Crystal, Symmetry, Case, Method, Remark, Result
tetragonal Ru5HfSi4, P4/mmm, -, HSE06, -, volume 13 Å³/atom
orthorhombic Cu4P2O9, Pnma, cell parameters taken from Ni4P2O9, HSE06, -, calculated band gap 3.4 eV
triclinic In4Ag4S6TeSe, P1, -, optB88-vdW, -, mean electron mass 0.07 m_e
monoclinic VK5O5, C2/c, -, PBE+U, -, volume 18 Å³/atom
cubic Ga4Sb3N, Pm-3m, -, PET-OMat-S (machine-learned potential), -, shear modulus (Hill average) 12.06 GPa; Young's modulus (Hill average) 33.51 GPa; elastic constant C11 116.0 GPa; elastic constant C12 17.29 GPa; elastic constant C44 1.97 GPa; Poisson's ratio (Hill average) 0.389
tetragonal CoTaSi, P4/nmm, -, TASK, -, reflectance at 589 nm 48.11 %; refractive index at 589 nm 4.078; extinction coefficient at 589 nm 2.377; refractive index at 193 nm 1.542; extinction coefficient at 193 nm 2.952
tetragonal In4GeSb2Se, I-42m, -, PBE0, -, volume 32 Å³/atom
monoclinic C13H11Br2N2Sb, Cm, -, PBEsol, -, calculated smallest direct gap 1.985 eV
tetragonal Ni4Fe, I4/m, -, PBEsol, -, volume 11 Å³/atom
MoTlCl6, Fm-3m, -, r2SCAN-L, -, density of states within about 0.2 eV of the Fermi level 0.985 states/eV per atom; spin polarisation near the Fermi level 100 %; largest spin moment on one atom 0.905 μB
monoclinic SnGe12C3, Pm, -, PBEsol, -, energy of formation 0.4 eV/atom
trigonal ZnAuLaAs2, P3m1, -, LDA, doubtful: it includes the strain energy of another functional's geometry, energy of formation -0.7 eV/atom
monoclinic Sn2CoLi4S7, C2, -, WC, -, largest spin moment on one atom 2.296 μB
monoclinic Al8Rh5Ir, P2/m, -1.5% (001) biaxial strain, r2SCAN, -, longest distance from Al to its first shell of neighbours 3.108 Å; strain normal to the (001) plane 1.294 %
orthorhombic AlCo2Nd2, Immm, under an applied pressure of 5 GPa, PBEsol, -, lattice constant a 4.120 Å; lattice constant b 5.347 Å; lattice constant c 7.736 Å; density 8.445 g/cm³; mean distance to the nearest neighbour 2.561 Å; shortest distance from Co to its first shell of neighbours 2.461 Å
Ag2In2Te3S, C2, -, HSE06, -, calculated band gap 1.0 eV